At the r2SCAN on r2SCAN+rVV10 geometries level, a C atom (in C6H20HfN3O3Sn; bonded to 3 H and N; C-N 1.45 Å; one of 4 alike) of the adsorbed product of the step Sn-O-H* + Hf(NMe2)4 → Sn-O-Hf(NMe2)3* + HNMe2 (earlier: SnCl4 binds at O-H and loses Cl as HCl, then H2O replaces the grafted group's Cl with OH, releasing HCl (three times)) on α-cristobalite SiO2(101) with 4.9 single silanols per nm² (coverage 0.61 per nm²) (remark: the product may have lower forms) shows a Bader charge on C in the ground state of 0.40 e, a Bader atomic charge q(C) in the core-hole final state, hole charge counted of -0.76 e, a Bader electrons gained by the adsorbate upon core-hole creation (overestimates the charge transfer) of 0.07 and a range of initial-state C 1s core-level shifts among like atoms (max − min) of 0.21 eV. At the r2SCAN on r2SCAN+rVV10 geometries level, a C atom (bonded to H and 2 N, and to Ru of the surface; one of 2 alike) of intact adsorbed 1,2,4-triazole on bare Ru(0001) (coverage 0.99 per nm²) shows a Bader charge on C in the ground state of 0.88 e, a Bader atomic charge q(C) in the core-hole final state, hole charge counted of -0.38 e, a Bader electrons gained by the adsorbate upon core-hole creation (overestimates the charge transfer) of 0.87 and a range of initial-state C 1s core-level shifts among like atoms (max − min) of 0.18 eV. At the r2SCAN on r2SCAN+rVV10 geometries level, a C atom (bonded to 3 H and Si; one of 3 alike) of intact adsorbed SiMe3Cl on am-Al2O3 with a surface F concentration of 7.2 at./nm² (adsorbed at a surface density of 0.90 × 10¹⁴ per cm²) (remark: one small patch, and a learned potential made the glass; the surface is metastable, as it has a lower form) shows a Bader charge on C in the ground state of -0.84 e, a Bader atomic charge q(C) in the core-hole final state, hole charge counted of -1.43 e, a Bader electrons gained by the adsorbate upon core-hole creation (overestimates the charge transfer) of 0.06 and a range of initial-state C 1s core-level shifts among like atoms (max − min) of 0.33 eV. At the r2SCAN on r2SCAN+rVV10 geometries level, a C atom (bonded to 2 F and 2 C; one of 4 alike) of intact adsorbed octafluorocyclobutane on clean monoclinic HfO2(-111) surface (adsorbed at a surface density of 0.76 × 10¹⁴ per cm²) shows a Bader charge on C in the ground state of 1.32 e, a Bader atomic charge q(C) in the core-hole final state, hole charge counted of 0.41 e, a Bader electrons gained by the adsorbate upon core-hole creation (overestimates the charge transfer) of 0.08 and a range of initial-state C 1s core-level shifts among like atoms (max − min) of 0.23 eV. According to r2SCAN on r2SCAN+rVV10 geometries, a C atom (bonded to 3 H and C; one of 4 alike) of intact adsorbed Si(OEt)4 on clean Si(100)-p(2×2) surface with asymmetric dimers (adsorbed at a surface density of 0.85 × 10¹⁴ per cm²) (remark: at best metastable, as a reacted form is lower) has a Bader charge on C in the ground state of 0.01 e, a Bader atomic charge q(C) in the core-hole final state, hole charge counted of -1.17 e, a Bader electrons gained by the adsorbate upon core-hole creation (overestimates the charge transfer) of 0.10 and a range of initial-state C 1s core-level shifts among like atoms (max − min) of 0.29 eV.